First-principles data

At the PBE level, ordered In₀.₅Ga₀.₅N (R3̄m) (remark: doubtful) shows a mh* (harmonic average over directions) of 0.615 m_e.

At the PBEsol level, Sc₂GaN₃ (I4/mmm) (lattice fixed to that of Sc₂AlN₃) (remark: doubtful: the gap is so narrow that the bands may be inverted) shows a mh* (harmonic average over directions) of 0.341 m_e.

At the PBE level, B₂NP (P4̄m2) shows a mh* (harmonic average over directions) of 0.283 m_e.

At the PBE level, antifluorite Li₂O (at 10 gigapascals) shows a mh* (harmonic average over directions) of 1.325 m_e.

According to PBEsol, rock-salt SrTe (Fm-3m) has a mh* (harmonic average over directions) of 0.330 m_e, a Hill shear modulus of 22.04 GPa, a Hill-averaged Young's modulus of 54.94 GPa, a second-order elastic constant C11 of 87.52 GPa and a second-order elastic constant C12 of 10.40 GPa.

At the GFN1-xTB (tight binding) level, 3C-SiC (-3% strain applied along the [001] axis) shows a mh* (harmonic average over directions) of 0.752 m_e, a strain energy per atom of 7.723 meV/atom and a uniaxial stress σ (positive in tension) of -7.172 GPa. When unstrained SiC (3C, F-43m) is measured, the hole mass is 0.45 m_e.

According to LDA, InGa₂P₃ (I4̄m2) has a mh* (harmonic average over directions) of 0.181 m_e.

At the rev-vdW-DF2 level, ordered Rb₀.₇₅Li₀.₂₅I (Pm3̄m) shows a mh* (harmonic average over directions) of 0.906 m_e.

According to mBJ, YScGaN3 (P3m1) (-1.5% biaxial strain in the (0001) plane) has a mh* (harmonic average over directions) of 0.761 m_e.

At the AM05 level, CdSb₂O₆ (P3̄1m) (remark: doubtful) shows a mh* (harmonic average over directions) of 3.211 m_e.

At the RPBE level, PbZnS2 (P-4m2) (remark: doubtful) shows a mh* (harmonic average over directions) of 0.655 m_e.

According to PBE, calcite LuBO3 (R-3c) has a mh* (harmonic average over directions) of 1.335 m_e.